Calculated properties

Bi2WO6 (Aea2), -2.25% uniaxial strain along [010]; DFT-PBEsol; strain energy 1.850 meV per atom; uniaxial stress (tension positive) -1.904 GPa
9R-BaRuO3 (R-3m), -2.4% uniaxial strain along [11-20]; PET-OMat-S (machine-learned potential); strain energy 3.306 meV per atom; uniaxial stress (tension positive) -3.217 GPa
Cu5Ag (P4/mmm), -0.75% uniaxial strain along [110]; EAM (force field); strain energy 0.183 meV per atom; uniaxial stress (tension positive) -0.605 GPa
Pb3Sn3S2Se4 (P-3m1), +2.25% uniaxial strain along [1-100]; rev-vdW-DF2; strain energy 2.570 meV per atom; uniaxial stress (tension positive) 1.305 GPa
Zn2La2AsSbO2 (P4mm), +2.4% biaxial strain in the (001) plane, other dimensions held; MACE-MPA-0 (machine-learned potential); strain energy 11.97 meV per atom; direction-averaged in-plane stress σip (positive for tension) 3.733 GPa
ST12 germanium, +3% biaxial strain in the (001) plane, other dimensions held; GFN1-xTB (tight binding); strain energy 19.34 meV per atom; direction-averaged in-plane stress σip (positive for tension) 4.238 GPa
Al2GaBN4 (I-42m), -3% biaxial strain in the (001) plane; PET-OMAD-S (machine-learned potential); strain energy 20.07 meV per atom; direction-averaged in-plane stress σip (positive for tension) -11.82 GPa
carborundum (Imm2), +0.8% biaxial strain in the (100) plane; Tersoff (force field); strain energy 2.798 meV per atom; direction-averaged in-plane stress σip (positive for tension) 4.848 GPa
Pb3Mg2S5 (R-3m), +2% uniaxial strain along [1-100]; DFT-PBEsol; strain energy 1.887 meV per atom; uniaxial stress (tension positive) 1.350 GPa
YSH (P-6m2), -0.8% biaxial strain in the (11-20) plane; DFT-PBEsol; strain energy 1.437 meV per atom; direction-averaged in-plane stress σip (positive for tension) -1.886 GPa
CrB-type YSi (Cmcm), -3% uniaxial strain along [010]; CHGNet 0.3.0 (machine-learned potential); strain energy 3.809 meV per atom; uniaxial stress (tension positive) -2.070 GPa
Sr3Ba3P3ICl2 (Cm), -2.4% biaxial strain in the (001) plane; DFT-PBEsol; strain energy 7.335 meV per atom; direction-averaged in-plane stress σip (positive for tension) -1.507 GPa